At the DFT (PBEsol) level, a (11-20)-oriented InGaN2 surface [R-3m, #166] (film thickness 7.8 Å) shows a mean distance to the nearest neighbour of 2.089 Å, a distance between the film's outermost nuclei of 6.534 Å and a shortest distance between two atoms of 2.021 Å.
According to DFT (PBE), HfZrTi2O8 [C222, #21] has a density of 5.238 g/cm³, a mean distance to the nearest neighbour of 1.998 Å, a lattice constant a of 5.537 Å, a lattice constant b of 10.21 Å, a lattice constant c of 5.537 Å and a mean distance from Hf to its 6 nearest neighbours of 2.073 Å.